{"formula": "YGaI4", "sg": "C2/m", "case": "neutral O interstitial, 36-atom cell, from the pure elements", "xc": "DFT (LDA)", "remark": "doubtful: it includes the strain energy of another functional's geometry", "defect formation enthalpy ΔHf [eV]": -2.2}
{"formula": "Zn2SeTe", "sg": "R3m", "xc": "hybrid DFT (HSE06)", "calculated maximum bandgap in the neighbourhood of the Fermi energy [eV]": 1.443, "calculated highest occupied to lowest unoccupied eigenvalue gap [eV]": 1.443, "experimental value": "ZnSe0.5Te0.5 (alloy, F-43m): band gap = 2.12 eV"}
{"formula": "Cl2 Rb1", "sg": "I4/mmm", "case": "(1 0 0) face, 4.5 Å film", "xc": "DFT (r2SCAN)", "electron affinity (EA) [eV]": 4.0}
{"formula": "Hf1 S2 Se2 V1", "case": "2D sheet", "xc": "r2SCAN+rVV10", "magnetic moment per atom [μB per atom]": 0.2}
{"formula": "As2 Mo3 P6 W1", "sg": "Cm", "case": "P-site Si (Si_P) (site 2 of 6), 1 in 18", "xc": "SOGGA", "DOS within ~0.4 eV of EF [states/eV per atom]": 0.227}
{"formula": "Pb3 Se1 Sn2 Te4", "sg": "I4/mmm", "case": "(1 1 0) face, 12.6 Å film", "xc": "hybrid DFT (HSE06)", "VBM depth below vacuum [eV]": 4.4}
{"formula": "AmOBr", "sg": "P4/nmm", "case": "neutral Cu interstitial, 24-atom cell, from the pure elements", "xc": "DFT (r2SCAN)", "defect formation enthalpy ΔHf [eV]": 0.8}
{"formula": "Ba2 O5 Ti2", "sg": "P4/mmm", "case": "neutral Ba monovacancy (V_Ba) (8-fold site), 36-atom cell", "xc": "DFT (r2SCAN)", "mean outward relaxation of the nearest neighbours around the defect [Å]": 0.047, "greatest distance moved by any host atom [Å]": 0.054}
{"formula": "As2 Ge1 Hf6", "sg": "P-62m", "case": "(10-10) face, 18.7 Å film", "xc": "DFT (r2SCAN)", "DOS within ~0.2 eV of EF [states/eV per atom]": 0.540}
{"formula": "Cd3 S5 Se1 Zn3", "sg": "P1", "case": "neutral Zn-on-Cd antisite defect (Zn_Cd) (next to 4 S), 24-atom cell", "xc": "PBE0", "calculated maximum bandgap in the neighbourhood of the Fermi energy [eV]": 2.843, "calculated highest occupied to lowest unoccupied eigenvalue gap [eV]": 2.843}
{"formula": "Cu1 Fe1 I4", "sg": "C2", "case": "neutral Cu monovacancy (V_Cu), 36-atom cell, from the pure elements", "xc": "DFT (r2SCAN)", "remark": "doubtful: it includes the strain energy of another functional's geometry", "defect formation enthalpy ΔHf [eV]": 0.8}
{"formula": "Fe1 Nb2 Zn1", "sg": "Cmmm", "xc": "mTASK", "calculated band gap Eg [eV]": 0.0}
{"formula": "Te1 Zn1", "sg": "P6422", "case": "(11-20) face, 5.0 Å film", "xc": "DFT (r2SCAN)", "electron affinity (EA) [eV]": 3.7, "experimental value": "Te1 Zn1 (cubic, F-43m): electron affinity = 3.5 eV"}
{"formula": "Mg1 O6 Y2 Zr1", "sg": "P21/c", "case": "neutral O monovacancy (V_O) (site 2 of 3), 40-atom cell, from the pure elements", "xc": "MACE-MPA-0 (machine-learned potential)", "defect formation enthalpy ΔHf [eV]": 6.2}
{"formula": "HfSnO4", "case": "(001) film, about 10 Å thick (on the ordered crystal's own axes), with Se for the outermost O", "xc": "DFT-PBEsol", "electron affinity (EA) [eV]": 6.1}
{"formula": "Au2 Cu2 Sn1", "sg": "P4/mbm", "case": "(1 0 0) face, 13.8 Å film", "xc": "hybrid DFT (HSE06)", "calculated band gap Eg [eV]": 0.0}